| formula | case | method | share of the named motion in the band [%] |
|---|---|---|---|
| SiO₂(101) (α-cristobalite, 4.9 single silanols/nm²) | band of the torsion of OH bonded to Si (one mode per cell) at the reacting site before the step Hf-O-H* + InMe3 → Hf-O-InMe2* + CH4 (earlier: HfCl4 binds at O-H and loses Cl as HCl, then H2O replaces the grafted group's Cl with OH, releasing HCl (three times)), in-plane cell area of 1.6 nm² | r²SCAN+rVV10 | 76 |